First-principles data

At the PET-OMat-S (machine-learned potential) level, a 2D form of MgSSeSn (both in-plane lattice constants changed by +2.25%) (remark: without LO-TO splitting) shows an ω_max(Γ) of 382 cm-1.

According to DFT (r2SCAN), Be₂Mg₃SSe₄ (No. 119) (remark: without LO-TO splitting) has an ω_max(Γ) of 527 cm-1.

At the DFT (PBEsol) level, Ag₇Ir (No. 225) (remark: without LO-TO splitting) shows an ω_max(Γ) of 194 cm-1.

According to SevenNet-l3i5 (machine-learned potential), Nb2AlMo (Fm-3m) (remark: without LO-TO splitting) has an ω_max(Γ) of 311 cm-1.